Calculations on FeCo3Pd (P-1) (P-1 order with 62% unlike pairs) with HSE12 (remark: doubtful: it includes the strain energy of another functional's geometry) yield a total energy with respect to the Cm-ordered phase of -1.659 meV per atom.